Crystal; Method; Specific interface energy γi [J m⁻²]
LuSi/InAlAs₂(001) metal-semiconductor junction; r2SCAN meta-GGA; 0.00
VSi₂/InAlP₂(001) metal-semiconductor junction; r2SCAN meta-GGA; 1.43
ErZn₁₂/GaN(10-10) metal-semiconductor junction; r2SCAN meta-GGA; 1.13
Ni2Si on Si(001), with segregated Ca; r2SCAN meta-GGA; 1.00
Mo₃S₄/AlGaAs₂(001) metal-semiconductor junction; r2SCAN meta-GGA; 0.63
Pt₂Ga₃/Ge(111) metal-semiconductor junction; r2SCAN meta-GGA; 0.38
ScAu/AlGaN₂(0001) metal-semiconductor junction; r2SCAN meta-GGA; 0.02
Zr₅Si₃/Si(001) metal-semiconductor junction, with interfacial Sb; r2SCAN meta-GGA; 0.95
α-FeSi₂/Si(110) metal-semiconductor junction, with interfacial S; r2SCAN meta-GGA; 1.13
C₄₉-TiSi₂/Si(001) metal-semiconductor junction, with interfacial C; r2SCAN meta-GGA; 1.77
RhSi/Si(111) metal-semiconductor junction, with interfacial Mg; r2SCAN meta-GGA; 0.71
Ag₃Sb/6H-SiC(000-1) metal-semiconductor junction; r2SCAN meta-GGA; 1.83
ScIn₃/diamond(001) metal-semiconductor junction; r2SCAN meta-GGA; 3.75
NbIr on InGaP2(001); r2SCAN meta-GGA; 0.51
NbZn₃/β-Ga₂O₃(100) metal-semiconductor junction; r2SCAN meta-GGA; 1.49
Hf₂Ni/AlN(10-10) metal-semiconductor junction; r2SCAN meta-GGA; 1.28